WC gives ordered Pd$_4$Se$_{0.5}$S$_{0.5}$ (space group P-4) a theoretical energy gap of 0.0 eV.
HSE06 predicts that NiHf$_2$Si$_2$ (space group C2/m) (-2.4% biaxial strain in the (001) plane) has a DOS within ~0.2 eV of E$_F$ of 0.372 states/eV per atom, a strain energy E$_s$ of 18.64 meV/atom and an avg. in-plane stress (+ = tension) of -8.520 GPa.